Computed values

BeCdSn2P4 [I-4], at 300 K by DFT-r2SCAN -> lattice contribution to the thermal conductivity parallel to a 18 W/(m K), lattice thermal conductivity κl in the b direction 18 W/(m K), κ_lat (c axis) 17 W/(m K)
iron palladium platinum oxide FePdPt₂O₆ [#65], at 600 K by r2SCAN+U -> lattice contribution to the thermal conductivity parallel to a 13 W/(m K), lattice thermal conductivity κl in the b direction 10 W/(m K), κ_lat (c axis) 20 W/(m K)
LaGaTeO₆ [#163], at 300 K by DFT-r2SCAN -> lattice contribution to the thermal conductivity parallel to a 7.5 W/(m K), lattice thermal conductivity κl in the b direction 7.5 W/(m K), κ_lat (c axis) 5.9 W/(m K)
Pb2CdO2Br2 [C2/m], at 600 K by r2SCAN+rVV10 -> lattice thermal conductivity 1.1 W/(m K), phonon thermal conductivity of the isotopically pure crystal 1.1 W/(m K), lattice thermal conductivity at a grain size of 100 nm 0.90 W/(m K), lattice thermal diffusivity 0.60 mm²/s, CV per unit volume 1.77 MJ/(m³ K), heat-capacity-weighted anharmonic phonon linewidth as a percentage of frequency 7.5
CdAs₂O₆ [#162], at 300 K by DFT-r2SCAN -> lattice thermal conductivity 12 W/(m K), phonon thermal conductivity of the isotopically pure crystal 12 W/(m K), lattice thermal conductivity at a grain size of 100 nm 8.6 W/(m K), lattice thermal diffusivity 4.6 mm²/s, CV per unit volume 2.60 MJ/(m³ K), heat-capacity-weighted anharmonic phonon linewidth as a percentage of frequency 0.91
PtGeS [Pca21], at 300 K by DFT-r2SCAN -> lattice thermal conductivity 22 W/(m K), phonon thermal conductivity of the isotopically pure crystal 23 W/(m K), lattice thermal conductivity at a grain size of 100 nm 9.7 W/(m K), lattice thermal diffusivity 10 mm²/s, CV per unit volume 2.18 MJ/(m³ K), heat-capacity-weighted anharmonic phonon linewidth as a percentage of frequency 0.29
Ba3Ta2MoO9 [P-3m1], at 600 K by r2SCAN+U (remark: metallic, and in good metals electrons carry most of the heat; the lattice part leaves out scattering by electrons, so may be too high) -> lattice contribution to the thermal conductivity parallel to a 4.2 W/(m K), lattice thermal conductivity κl in the b direction 4.2 W/(m K), κ_lat (c axis) 4.2 W/(m K)
Zn₂SiO₄-III [#62], at 300 K by DFT-r2SCAN -> lattice thermal conductivity 11 W/(m K), phonon thermal conductivity of the isotopically pure crystal 12 W/(m K), lattice thermal conductivity at a grain size of 100 nm 5.5 W/(m K), lattice thermal diffusivity 4.9 mm²/s, CV per unit volume 2.35 MJ/(m³ K), heat-capacity-weighted anharmonic phonon linewidth as a percentage of frequency 1.2